First-principles data

Crystal  Space group  Case  Method  a [Å]  Lattice constant c [Å]  Average distance from the dopant site to its 6 nearest neighbors [Å]  Volumetric strain based on volume per atom [%]
hexagonal TiMoN2  P-6m2  C_N defect, 1/18 substitution  LDA  2.829  5.498  2.139  0.348